DFT results

Formula, Symmetry, Theory, Excess enthalpy over a mechanical mixture of Cm BiSb3Se6 and Cm BiSb3S6 [meV atom⁻¹]
monoclinic Bi2Sb6SeS11, "Pm, #6", rev-vdW-DF2, -2.100